Computed values

| formula | symmetry | case | method | result | experiment |
|---|---|---|---|---|---|
| hexagonal Al₆NiZn₂ | P6̄2m | (101̄0) surface, 17.9 Å film | LDA | E_vac − E_F 4.61 eV | - |
| monoclinic Cd₂Te₃Zn | C2 | (1 0 0) surface, 20.2 Å film | GAM | electron affinity 3.96 eV | - |
| orthorhombic lithium manganate(V) | Pmn2₁ | - | HSE06 | formation energy from the elements -1.83 eV/atom | - |
| tetragonal tin monoxide | - | two-dimensional crystal, 3 layers | r²SCAN+rVV10 | electron affinity 3.84 eV | SnO (P4/nmm): electron affinity = 3.8 eV (printed film about 4 nm thick, UPS) |
| tetragonal AgAu₇In₂Sb₂ | I4/mmm | bismuth dopant on an antimony site (Bi_Sb), 1 in 4 | PBEsol | energy of substitution 0.15 eV | - |
| RhBi4 | C2/m | neutral N interstitial, 30-atom cell, Rh-rich | PBEsol | E_form 2.05 eV | - |
| zircon scandium vanadate | - | palladium dopant on a vanadium site (Pd_V), 1 in 8 | DD-r²SCANH | theoretical HOMO-LUMO gap 2.567 eV; total magnetization of the cell 1 μB; highest spin magnetic moment among all atomic sites 0.253 μB | - |
| rock-salt LuBi | Fm-3m | - | r²SCAN | DOS within ~0.4 eV of E_F 0.123 states/eV per atom | - |